Calculated properties

trigonal Pt2Ga3 in No. 164 by DFT (r2SCAN) -> net spin moment 0.00 μ_B/atom